DFT results

gaseous InMeI⁻, singlet, anion of: iodo(methyl)indium; ωB97X-D3(BJ); net atomic charge of indium in the Hirshfeld scheme -0.07 e; Hirshfeld charge on the CH₃ ligand -0.40 e; net atomic charge of iodine in the Hirshfeld scheme -0.53 e
pristine TiN(100), reaction benzaldehyde → C7H5O* + H* (by C-H scission, with the H going to the surface's N), 1.16 nm² cell, gas at 10 Pa; transition-state theory on r2SCAN+rVV10 (remark: this method missed its lab check on sticking probabilities; with estimated vibrations); base-10 logarithm of the Arrhenius A factor for reaction from the adsorbed precursor state in s⁻¹ at 250 °C 13.5; common logarithm of the forward reaction rate coefficient (per second, from the adsorbed state) at 250 °C -6.8
Se vacancy with added 2 F near the interface of amorphous HfO2 on monolayer WSe2, 1.6 Å into the monolayer WSe2 from interface 1; r2SCAN+rVV10 (remark: one site in one model; shallow levels aren't counted); energetically favoured charge state with the Fermi level at the valence-band maximum of single-layer WSe2 0.00 e; energetically most favourable defect charge with the Fermi level at the CB edge of a single WSe2 layer -2 e
gaseous Al(nBu), name: butylaluminium; ωB97M-V//ωB97X-D3(BJ) (remark: not checked against measurements); first adiabatic ionization energy 7.16 eV
bare Ru(0001) versus amorphous Si3N4 with 4.3 NH2 and 4.3 NH per nm², initial uptake of bis(ethylcyclopentadienyl)ruthenium after the inhibitor diethyl disulfide (100 Pa; a layer with a one-molecule gap in each cell wherever it stays), precursor at 10 Pa; transition-state theory on optB88-vdW//r2SCAN+rVV10 (no better than guessing on published processes) (remark: r2SCAN+rVV10 missed its lab check on sticking probabilities; first steps on ideal surfaces, not a film's selectivity; one patch of a glass that a learned potential made; the slab has a lower form; this approach missed its lab check on selectivity; uptake on Ru(0001) is rough; uptake on Si3N4 is rough); orders of magnitude by which uptake on Ru(0001) is faster than on Si3N4 at 150 °C 20.4; orders of magnitude by which uptake on Ru(0001) is faster than on Si3N4 at 250 °C 17.5; orders of magnitude by which uptake on Ru(0001) is faster than on Si3N4 at 350 °C 15.5
pristine RuAl(110), surface Ru atom (bonded to 6 Al and 4 Ru, and to Cl of the adsorbate; level with the adsorbate-free surface's top heavy atom; one of 2 alike) beside reacted HfCl4 (split into Cl3Hf (on Al and Ru) and Cl (on Al and Ru)), coverage 1.00 per nm²; PBEsol ΔSCF on r2SCAN+rVV10 geometries (remark: its lab check passed, but had no case like this; other products may be lower); Ru 3d5/2 BE shift from the substrate signal -0.02 eV
indium gallium oxide (amorphous, 1 In per 1 Ga), In atom (neighbours O at 2.07, 2.10, 2.13, 2.19, 2.20 and 2.30 Å; nearest metal In at 3.17 Å; 2.67 Å from the defect) at interstitial H (charge 0; as H on metal; nearest metals Ga at 1.9 Å, Ga at 2.5 Å, In at 2.7 Å, Ga at 2.7 Å and In at 2.7 Å); HSE06 on r2SCAN geometries (remark: a learned potential made the glass; this form is never the stable one in HSE06); spin-up minus spin-down s-electron count in the atomic PAW sphere -0.002 electrons; on-site p spin magnetisation within the PAW radius -0.002 electrons; d spin density integrated over the atom's PAW sphere 0.001 electrons
gaseous BMe(NEt2), name: (diethylamido)(methyl)boron; binary-encounter-Bethe (BEB) theory on Hartree-Fock orbitals with an ωB97M-V threshold (remark: not checked against measurements); 8 eV total electron ionisation (EI) cross-section 0.261 Å²; 10 eV total electron ionisation (EI) cross-section 0.636 Å²; 12 eV total electron ionisation (EI) cross-section 1.13 Å²; 15 eV total electron ionisation (EI) cross-section 2.31 Å²; 20 eV total electron ionisation (EI) cross-section 6.06 Å²; 30 eV total electron ionisation (EI) cross-section 11.8 Å²